GaRh2Se4 (Fd-3m) by r²SCAN → volume-normalized absorption cross section of a small nanosphere in water (400–700 nm) 12 μm²/μm³, volume-normalized absorption cross section of a small nanosphere in water (700–1350 nm) 4.8 μm²/μm³
tetragonal Pd2BaGeSe4 (I-42m, #121) by r2SCAN+rVV10 → volume-normalized absorption cross section of a small nanosphere in water (400–700 nm) 16 μm²/μm³, volume-normalized absorption cross section of a small nanosphere in water (700–1350 nm) 7.3 μm²/μm³
Pd3AgSb8 (R-3) by r²SCAN → volume-normalized absorption cross section of a small nanosphere in water (400–700 nm) 10 μm²/μm³, volume-normalized absorption cross section of a small nanosphere in water (700–1350 nm) 3.2 μm²/μm³
tetragonal Pd2CaSr2 (P4/mbm, #127) by r²SCAN → volume-normalized absorption cross section of a small nanosphere in water (400–700 nm) 28 μm²/μm³, volume-normalized absorption cross section of a small nanosphere in water (700–1350 nm) 7.1 μm²/μm³
hexagonal Ni2GdCaP2 (P63/mmc, #194) by r²SCAN → volume-normalized absorption cross section of a small nanosphere in water (400–700 nm) 26 μm²/μm³, volume-normalized absorption cross section of a small nanosphere in water (700–1350 nm) 7.5 μm²/μm³
orthorhombic GaMg2Ge (Amm2, #38) by r²SCAN → volume-normalized absorption cross section of a small nanosphere in water (400–700 nm) 5.7 μm²/μm³, volume-normalized absorption cross section of a small nanosphere in water (700–1350 nm) 6.3 μm²/μm³
monoclinic NiSiAsP2 (Cm, #8) by r²SCAN → volume-normalized absorption cross section of a small nanosphere in water (400–700 nm) 10 μm²/μm³, volume-normalized absorption cross section of a small nanosphere in water (700–1350 nm) 6.8 μm²/μm³
Sr3Cu4Zn4 (C2/m) by r²SCAN → volume-normalized absorption cross section of a small nanosphere in water (400–700 nm) 30 μm²/μm³, volume-normalized absorption cross section of a small nanosphere in water (700–1350 nm) 4.2 μm²/μm³
CoBe (Pm-3m) by r²SCAN → volume-normalized absorption cross section of a small nanosphere in water (400–700 nm) 17 μm²/μm³, volume-normalized absorption cross section of a small nanosphere in water (700–1350 nm) 7.2 μm²/μm³
YZn11Ge (C2/m) by r²SCAN → volume-normalized absorption cross section of a small nanosphere in water (400–700 nm) 8.0 μm²/μm³, volume-normalized absorption cross section of a small nanosphere in water (700–1350 nm) 2.9 μm²/μm³
cubic CdBa (Pm-3m, #221) by r²SCAN → volume-normalized absorption cross section of a small nanosphere in water (400–700 nm) 40 μm²/μm³, volume-normalized absorption cross section of a small nanosphere in water (700–1350 nm) 9.8 μm²/μm³
orthorhombic Mo5Ta7 (Cmmm, #65) by r²SCAN → volume-normalized absorption cross section of a small nanosphere in water (400–700 nm) 12 μm²/μm³, volume-normalized absorption cross section of a small nanosphere in water (700–1350 nm) 4.7 μm²/μm³
Ni9RuGa2 (P4/mmm) by r²SCAN → volume-normalized absorption cross section of a small nanosphere in water (400–700 nm) 14 μm²/μm³, volume-normalized absorption cross section of a small nanosphere in water (700–1350 nm) 3.0 μm²/μm³
Mg3AgBi (P21/m) by r²SCAN → volume-normalized absorption cross section of a small nanosphere in water (400–700 nm) 13 μm²/μm³, volume-normalized absorption cross section of a small nanosphere in water (700–1350 nm) 4.7 μm²/μm³
SrPt3Al2 (P6/mmm) by r²SCAN → volume-normalized absorption cross section of a small nanosphere in water (400–700 nm) 25 μm²/μm³, volume-normalized absorption cross section of a small nanosphere in water (700–1350 nm) 4.0 μm²/μm³
tetragonal Ga4PdBa2Ge3 (P-4m2, #115) by r²SCAN → volume-normalized absorption cross section of a small nanosphere in water (400–700 nm) 14 μm²/μm³, volume-normalized absorption cross section of a small nanosphere in water (700–1350 nm) 5.3 μm²/μm³
tetragonal Cu2LuSi2 (I4/mmm, #139) by r²SCAN → volume-normalized absorption cross section of a small nanosphere in water (400–700 nm) 14 μm²/μm³, volume-normalized absorption cross section of a small nanosphere in water (700–1350 nm) 6.3 μm²/μm³
La2Pt2Zn3 (C2/m) by r²SCAN → volume-normalized absorption cross section of a small nanosphere in water (400–700 nm) 19 μm²/μm³, volume-normalized absorption cross section of a small nanosphere in water (700–1350 nm) 5.3 μm²/μm³
orthorhombic Ir2GeSi (Pmn21, #31) by r²SCAN → volume-normalized absorption cross section of a small nanosphere in water (400–700 nm) 9.5 μm²/μm³, volume-normalized absorption cross section of a small nanosphere in water (700–1350 nm) 8.1 μm²/μm³
orthorhombic Al4IrRhSr2 (Amm2, #38) by r²SCAN → volume-normalized absorption cross section of a small nanosphere in water (400–700 nm) 30 μm²/μm³, volume-normalized absorption cross section of a small nanosphere in water (700–1350 nm) 6.2 μm²/μm³
hexagonal Ta4ScS8 (P63/mmc, #194) by r²SCAN → volume-normalized absorption cross section of a small nanosphere in water (400–700 nm) 8.5 μm²/μm³, volume-normalized absorption cross section of a small nanosphere in water (700–1350 nm) 1.9 μm²/μm³
hexagonal TlZnGd (P63/mmc, #194) by r²SCAN → volume-normalized absorption cross section of a small nanosphere in water (400–700 nm) 15 μm²/μm³, volume-normalized absorption cross section of a small nanosphere in water (700–1350 nm) 5.0 μm²/μm³
tetragonal SnTl2La (P4/mmm, #123) by r²SCAN → volume-normalized absorption cross section of a small nanosphere in water (400–700 nm) 17 μm²/μm³, volume-normalized absorption cross section of a small nanosphere in water (700–1350 nm) 3.4 μm²/μm³
tetragonal ZnCuS2 (P-4m2, #115) by r²SCAN → volume-normalized absorption cross section of a small nanosphere in water (400–700 nm) 12 μm²/μm³, volume-normalized absorption cross section of a small nanosphere in water (700–1350 nm) 37 μm²/μm³